DFT results

| Compound | System | Method | Result |
|---|---|---|---|
| transition state of the gas-phase ligand exchange Ti(N(CH3)2)3Cp + AlH3 → TiH(N(CH3)2)2Cp + AlH2(N(CH3)2) | singlet-state reaction | ωB97X-D3(BJ) | Al···N separation in the nascent bond 1.83 Å; BO_Mayer(Al–N) of the forming bond 0.92 |
| the first transition state in the aqueous cleavage of the Al-N bond of Al(OH)2(H2O)-NHAl(OH)2(H2O) (a cluster model of AlN) by H2PO4⁻ | 3 further explicit waters, etchant at 1 mol/L, a path on which the metal first binds the new group; at this point: Al-O forms | B3LYP-D4/C-PCM | Al–N distance to the leaving group 1.898 Å; imaginary-mode frequency νi (magnitude) 65 cm-1; interatomic distance r(Al-O) for the developing bond 2.930 Å; ∠(forming bond, bond to LG) 72 ° |
| the product complex of the gas-phase ligand exchange Cu(iPr-amd) + AlCl3 → CuCl + Al(iPr-amd)Cl2 | singlet; iPr-amd: N,N'-diisopropylacetamidinate | ωB97X-D3(BJ) | distance between the Al and N atoms that become bonded in the reaction 1.87 Å; Al-N Mayer bond order (bond formed by the reaction) 1.62 |
| gaseous Al(N(CH3)2)2Cp | - | PBE0-D3(BJ) | Al-N bond length (central atom to ligand) 1.798 Å; shortest Al-C distance from center to ligand 2.183 Å; d_max(Al-C), central Al to ligand C 2.40 Å; intrinsic atomic orbital (IAO) charge on the central Al 1.22 e; Bader charge on the central Al 2.44 e |